Simulation summary

doped Si layer (d = 40 nm, N_P = 6×10²⁰ cm⁻³) on a substrate with N_B = 1×10¹⁸ cm⁻³ after t = 0.0016 s at T = 1150 °C by PBEsol => sheet resistivity 129 Ω/sq, surface active concentration C_act 31.9 10¹⁹ cm⁻³